Crystal & Space group & System & Method & Result \\
\hline
Ni8SnAs2 & P-1 & (100) surface, 12.3 Å film & DFT-HSE06 & density of states within about 0.2 eV of the Fermi energy 0.389 states/eV per atom \\
SnVSSe3 & Pm & 2D sheet, 1L & r2SCAN+D3(BJ) & density of states within about 0.2 eV of the Fermi energy 0.342 states/eV per atom; degree of spin polarisation around E_F 57.13 %; largest atomic spin magnetic moment 1.295 μB \\